Cl interstitial in amorphous In-Ga-Zn-O (In:Ga:Zn = 5:1:3), averaged across sites by r2SCAN + transition-state theory (remark: a learned potential made the glass; not checked against measurements; a lower hop is often missed; one hop doesn't show how mobile it is) -> log10 of the lowest-barrier hop's rate per second (charge -1, Cl moves to another place, at 100 °C) -6.5, log10 of the lowest-barrier hop's rate per second (charge -1, Cl moves to another place, at 250 °C) -0.8, log10 of the lowest-barrier hop's rate per second (charge -1, Cl moves to another place, at 400 °C) 2.4
chlorine incorporated in place of oxygen in an amorphous InGaZnO4 network quenched at 3 kelvin per picosecond, averaged across sites by HSE06 + transition-state theory with r2SCAN prefactors (remark: a learned potential made the glass; not checked against measurements; a lower hop is often missed; one hop doesn't show how mobile it is) -> log10 of the lowest-barrier hop's rate per second (charge +1, Cl moves to another place, at 100 °C) -16.1, log10 of the lowest-barrier hop's rate per second (charge +1, Cl moves to another place, at 250 °C) -7.7, log10 of the lowest-barrier hop's rate per second (charge +1, Cl moves to another place, at 400 °C) -3.0
an O vacancy in amorphous In-Ga-Zn oxide (In:Ga:Zn = 1:2:1), mean over sites by r2SCAN + transition-state theory (remark: a learned potential made the glass; not checked against measurements) -> log10 of the lowest-barrier hop's rate per second (charge +2, the vacancy moves, at 100 °C) 5.0
one Cl atom replacing one O atom in amorphous In-Ga oxide (In:Ga atomic ratio 1:1), averaged across sites by HSE06 + transition-state theory with r2SCAN prefactors (remark: a learned potential made the glass; not checked against measurements; a lower hop is often missed; one hop doesn't show how mobile it is) -> log10 of the lowest-barrier hop's rate per second (charge +1, Cl moves to another place, at 100 °C) -13.7, log10 of the lowest-barrier hop's rate per second (charge +1, Cl moves to another place, at 250 °C) -6.1, log10 of the lowest-barrier hop's rate per second (charge +1, Cl moves to another place, at 400 °C) -1.9
two H sitting in one O vacancy of amorphous In-Ga-Zn oxide having In:Ga:Zn = 3:1:2, averaged across sites by r2SCAN + transition-state theory (remark: a learned potential made the glass; not checked against measurements) -> log10 of the lowest-barrier hop's rate per second (charge 0, H moves among the metals, at 100 °C) 2.7, log10 of the lowest-barrier hop's rate per second (charge 0, H moves among the metals, at 250 °C) 5.4
interstitial hydrogen in amorphous indium gallium oxide (In:Ga = 2:1), averaged across sites by HSE06 + transition-state theory with r2SCAN prefactors (remark: a learned potential made the glass; not checked against measurements; only 9 of 32 sites gave a value; in r2SCAN it would probably ionise first at some sites; a larger cell would probably lower r2SCAN's barrier at most sites) -> log10 of the lowest-barrier hop's rate per second (charge -1, from H on metal to a hydroxyl, at 100 °C) -1.9, log10 of the lowest-barrier hop's rate per second (charge -1, from H on metal to a hydroxyl, at 250 °C) 2.5
interstitial hydrogen in amorphous indium zinc oxide (In:Zn = 1:5), averaged across sites by HSE06 (relaxed in HSE06) + transition-state theory with r2SCAN prefactors (remark: a learned potential made the glass; not checked against measurements; only 8 of 24 sites gave a value; a larger cell would probably lower r2SCAN's barrier at most sites) -> log10 of the lowest-barrier hop's rate per second (charge -1, from H on metal to a hydroxyl, at 100 °C) -0.4